First-principles data

r2SCAN+rVV10 gives AlSe (space group #12) (remark: without LO-TO splitting) a highest-frequency Γ mode without LO–TO splitting of 474 1/cm.
r2SCAN+U and HSE06 gives Ca2ZrWO6 (space group #14) a frequency of the strongest IR mode of 523 1/cm, an IR intensity of the most intense mode of 1448 km/mol, a summed IR intensity ΣI_IR of 11896 km/mol and a maximum polar LO phonon wavenumber of 721 1/cm.
r2SCAN+U+rVV10 gives MgNi3F8 (space group #166) an rms atomic displacement of magnesium per Cartesian direction at 298 K of 0.102 Å, an rms atomic displacement of nickel per Cartesian direction at 298 K of 0.088 Å and an rms atomic displacement of fluorine per Cartesian direction at 298 K of 0.097 Å.
r2SCAN with spin–orbit coupling gives BaTe2 (space group #140) (remark: The undoped crystal's own electrons and holes change the coefficient by 10 μV/K or more up to 10¹⁸ per cm³ at 600 K and up to 10¹⁹ at 900 K, and the second set's often at heavier doping and lower temperature too. Those values hang on the gap, and on giving electrons and holes the same relaxation time. r2SCAN usually makes a gap too narrow. HSE06 gives these bands a gap of 1.06 eV) an intrinsic electrical conductivity divided by the relaxation time at 600 K of 0.010 ×10¹⁸ per Ω m s and an intrinsic electrical conductivity divided by the relaxation time at 900 K of 0.18 ×10¹⁸ per Ω m s.